Computed values

r²SCAN gives the (110) surface of ZnTa2N4 (Fd-3m) (ending in half a plane of N over half a plane of Ta, half a plane of N and ZnTaN2) a surface energy of 2.1 J/m2.

r²SCAN+rVV10 predicts that the (100) surface of Ba3SrCa2Te6 (C2/m) (ending in Te over BaCaTe) has a surface energy of 0.4 J/m2.

r²SCAN gives the (11$\bar{2}$0) phenakite-type Li$_{2}$BeF$_{4}$ surface (half a plane of F termination above 2 F and Li$_{2}$Be) a surface energy of 0.5 J/m2.

r²SCAN predicts that a (210) slab of Mg$_{2}$Au intermetallic (Pnma) (MgAu termination above Mg) has a surface energy of 0.9 J/m2.